First-principles data

compound & system & functional & remark & result \\
\hline
an O vacancy near the interface of SiO2 on the polar faces of 4H-SiC & 3.1 Å into the amorphous SiO2 from interface 1, the Si face, (0001), of 4H-SiC against SiO2, total charge 0, reaction: Si-Si + H2 → Si-H + H-Si & r2SCAN+rVV10 + transition-state theory with a kT/h prefactor & one path at one site in one model; not checked against measurements & decadic logarithm of the forward rate constant in 1/s, corrected for zero-point energy, at 125 °C -7.1; decadic logarithm of the forward rate constant in 1/s, corrected for zero-point energy, at 400 °C 1.3; log10 kr (s⁻¹, ZPE-corrected, T = 125 °C) -16.7; log10 kr (s⁻¹, ZPE-corrected, T = 400 °C) -4.4 \\
a regular Si-Si bond near the interface of nitrided SiO2 on Si(001) & 1.2 Å into the Si from interface 1, total charge 0, reaction: Si-Si + HCl → Si-Cl + H-Si & HISS + transition-state theory with a kT/h prefactor & one path at one site in one model; a route with other bond changes is lower; more than one step, with one saddle converged; not checked against measurements & decadic logarithm of the forward rate constant in 1/s, corrected for zero-point energy, at 125 °C -11.0; decadic logarithm of the forward rate constant in 1/s, corrected for zero-point energy, at 400 °C -1.0; log10 kr (s⁻¹, ZPE-corrected, T = 125 °C) -11.4; log10 kr (s⁻¹, ZPE-corrected, T = 400 °C) -1.3 \\
a Si dangling bond (backed by three O) near the interface of SiO2 on Si0.75Ge0.25(001) strained to Si & 3.6 Å into the amorphous SiO2 from interface 2, total charge 0, reaction: Si-H → bare Si + H on a nearby anion & r2SCAN + transition-state theory with a kT/h prefactor & one path at one site in one model; the same calculation in HSE06 missed its lab check & decadic logarithm of the forward rate constant in 1/s, corrected for zero-point energy, at 125 °C -33.2; decadic logarithm of the forward rate constant in 1/s, corrected for zero-point energy, at 400 °C -14.1; log10 kr (s⁻¹, ZPE-corrected, T = 125 °C) 0.2; log10 kr (s⁻¹, ZPE-corrected, T = 400 °C) 5.6 \\
Si dangling bond back-bonded to two Si and one O near the interface of the HfO2/SiO2/Si(001) stack & 0.6 Å into the Si from interface 1, the upper (001) face of Si against SiO2, total charge 0, reaction: Si-H + H′2 → Si-H′ + HH′ & RPBE + transition-state theory with a kT/h prefactor & one path at one site in one model; more than one step, with one saddle converged; the same calculation in HSE06 missed its lab check & decadic logarithm of the forward rate constant in 1/s, corrected for zero-point energy, at 125 °C -7.9; decadic logarithm of the forward rate constant in 1/s, corrected for zero-point energy, at 400 °C 0.8; log10 kr (s⁻¹, ZPE-corrected, T = 125 °C) -15.2; log10 kr (s⁻¹, ZPE-corrected, T = 400 °C) -3.5 \\
V_O near the a-Al2O3/a-InGaZnO4 interface & 5.1 Å into the amorphous Al2O3 from interface 2, total charge +2, reaction: H in the O vacancy + H on a nearby anion → the vacancy + H2 & r2SCAN + transition-state theory with a kT/h prefactor & one path at one site in one model; not checked against measurements & decadic logarithm of the forward rate constant in 1/s, corrected for zero-point energy, at 125 °C 2.1; decadic logarithm of the forward rate constant in 1/s, corrected for zero-point energy, at 400 °C 6.8 \\